Simulation summary

| Crystal | Symmetry | Functional | Result |
|---|---|---|---|
| Sr2NI | P63/mmc | r²SCAN+rVV10 | m*_DOS (electrons) 1.6 m_e; effective conduction band density of states (300 K) 5e+19 per cm³; gap to the next-higher conduction band 0.15 eV; hole effective mass 10 m_e; hole density-of-states effective mass 27 m_e; effective density of states in the valence band at 300 K 3.6e+21 per cm³ |
| AcZn2PN4 | I-42m | DFT-r2SCAN | m*_DOS (electrons) 0.28 m_e; effective conduction band density of states (300 K) 3.6e+18 per cm³; gap to the next-higher conduction band 2.16 eV; hole effective mass 0.82 m_e; hole density-of-states effective mass 1.5 m_e; effective density of states in the valence band at 300 K 4.6e+19 per cm³ |
| tetragonal Ba2CuF2O2 | I4/mmm | DFT-r2SCAN | m*_DOS (electrons) 2.4 m_e; effective conduction band density of states (300 K) 9.6e+19 per cm³; ΔE to next CB (same spin) 3.93 eV; hole effective mass 0.53 m_e; hole density-of-states effective mass 2.6 m_e; effective density of states in the valence band at 300 K 1.1e+20 per cm³ |
| Na3CaIn3Cl8 | R-3m | r²SCAN+rVV10 | m*_DOS (electrons) 0.60 m_e; effective conduction band density of states (300 K) 1.2e+19 per cm³; gap to the next-higher conduction band 0.80 eV; hole effective mass 1.4 m_e; hole density-of-states effective mass 3.3 m_e; effective density of states in the valence band at 300 K 1.5e+20 per cm³ |
| BaSr2(PO4)2 | R-3m | DFT-r2SCAN | m*_DOS (electrons) 2.2 m_e; effective conduction band density of states (300 K) 8e+19 per cm³; gap to the next-higher conduction band 0.00 eV; hole effective mass 4.5 m_e; hole density-of-states effective mass 8.4 m_e; effective density of states in the valence band at 300 K 6.1e+20 per cm³ |
| monoclinic KS3TlZr | P2_1/m | r²SCAN+rVV10 | m*_DOS (electrons) 2.2 m_e; effective conduction band density of states (300 K) 8.1e+19 per cm³; gap to the next-higher conduction band 0.11 eV; hole effective mass 0.67 m_e; hole density-of-states effective mass 1.5 m_e; effective density of states in the valence band at 300 K 4.7e+19 per cm³ |
| tetragonal Cs3F6Mo | I4/mmm | r²SCAN+U | m*_DOS (electrons) 0.31 m_e; effective conduction band density of states (300 K) 4.4e+18 per cm³; ΔE to next CB (same spin) 1.17 eV; absolute energy difference between the majority- and minority-spin conduction band edges 0.11 eV; hole effective mass 20 m_e; hole density-of-states effective mass 12 m_e |
| cubic GdO6Sr2U | Fm-3m | r²SCAN+U | m*_DOS (electrons) 0.33 m_e; effective conduction band density of states (300 K) 4.7e+18 per cm³; ΔE to next CB (same spin) 0.48 eV; absolute energy difference between the majority- and minority-spin conduction band edges 0.05 eV; hole density-of-states effective mass 34 m_e; effective density of states in the valence band at 300 K 5e+21 per cm³ |
| cubic Ac2O7Pa2 | Fd-3m | DFT-r2SCAN | m*_DOS (electrons) 36 m_e; effective conduction band density of states (300 K) 5.5e+21 per cm³; gap to the next-higher conduction band 0.00 eV; hole effective mass 2.8 m_e; hole density-of-states effective mass 2.5 m_e; effective density of states in the valence band at 300 K 1e+20 per cm³ |
| hexagonal KSr(CO3)F (potassium strontium fluorocarbonate) | P-6m2 | DFT-r2SCAN | m*_DOS (electrons) 0.62 m_e; effective conduction band density of states (300 K) 1.2e+19 per cm³; gap to the next-higher conduction band 1.74 eV; hole effective mass 2.1 m_e; hole density-of-states effective mass 5.2 m_e; effective density of states in the valence band at 300 K 3e+20 per cm³ |
| CdBeTe2 | I-42d | r²SCAN+rVV10 | m*_DOS (electrons) 0.68 m_e; effective conduction band density of states (300 K) 1.4e+19 per cm³; gap to the next-higher conduction band 0.00 eV; hole effective mass 0.53 m_e; hole density-of-states effective mass 0.82 m_e; effective density of states in the valence band at 300 K 1.9e+19 per cm³ |
| Na2CeS3 | C2/m | DFT-r2SCAN | m*_DOS (electrons) 27 m_e; effective conduction band density of states (300 K) 3.5e+21 per cm³; gap to the next-higher conduction band 0.00 eV; hole effective mass 4.3 m_e; hole density-of-states effective mass 12 m_e; effective density of states in the valence band at 300 K 1e+21 per cm³ |